DFT results

Within PBEsol on r2SCAN geometries, amorphous W2C with one added La atom (relaxed from the largest voids, mean over sites) (remark: the same calculation in r2SCAN missed its lab check; a learned potential made the glass; other atoms move most in some hops; some hops don't start from their lowest state; single hops understate the barrier to diffusion) is found to have a lowest hopping barrier (single jump) of 3.62 eV and a solution energy at the easiest hop's saddle against bulk La of 5.86 eV.

Within RPBE on r2SCAN geometries, amorphous Ti42Si8N50 with one added Ge atom (relaxed from the largest voids, mean over sites) (remark: the same calculation in r2SCAN missed its lab check; a learned potential made the glass; the glass settled further at some sites; other atoms move most in some hops; single hops understate the barrier to diffusion) is found to have a lowest hopping barrier (single jump) of 1.56 eV.

amorphous MoN with one added Pd atom (relaxed from the largest voids, mean over sites) was studied in DFT (r2SCAN) (remark: this method missed its lab check; a learned potential made the glass; some hops end in hardly any well; the glass settled further at some sites; single hops understate the barrier to diffusion), where its lowest hopping barrier (single jump) equals 1.26 eV.

Within RPBE on r2SCAN geometries, amorphous W50Si20N30 with one added W atom (relaxed from the largest voids, mean over sites) (remark: the same calculation in r2SCAN missed its lab check; a learned potential made the glass; other atoms move most in some hops; single hops understate the barrier to diffusion) is found to have a lowest hopping barrier (single jump) of 1.63 eV.

Within PBEsol on r2SCAN geometries, amorphous Ta50N32O18 with one added Re atom (relaxed from the largest voids, mean over sites) (remark: the same calculation in r2SCAN missed its lab check; a learned potential made the glass; the glass settled further at some sites; single hops understate the barrier to diffusion) is found to have a lowest hopping barrier (single jump) of 1.37 eV and a solution energy at the easiest hop's saddle against bulk Re of 2.94 eV.

amorphous Ti38B25N37 with one added K atom (relaxed from the largest voids, mean over sites) was studied in RPBE on r2SCAN geometries (remark: the same calculation in r2SCAN missed its lab check; a learned potential made the glass; other atoms move most in some hops; single hops understate the barrier to diffusion), where its lowest hopping barrier (single jump) equals 2.24 eV and its solution energy at the easiest hop's saddle against bulk K equals 5.23 eV.

amorphous W36Si14N50 with one added Ta atom (relaxed from the largest voids, mean over sites) was studied in RPBE on r2SCAN geometries (remark: the same calculation in r2SCAN missed its lab check; a learned potential made the glass; other atoms move most in some hops; the glass settled further at some sites; single hops understate the barrier to diffusion), where its lowest hopping barrier (single jump) equals 1.71 eV and its solution energy at the easiest hop's saddle against bulk Ta equals 0.79 eV.

amorphous W2C with one added Re atom (relaxed from the largest voids, mean over sites) was studied in DFT (r2SCAN) (remark: this method missed its lab check; a learned potential made the glass; the glass settled further at some sites; other atoms move most in some hops; single hops understate the barrier to diffusion), where its lowest hopping barrier (single jump) equals 2.19 eV.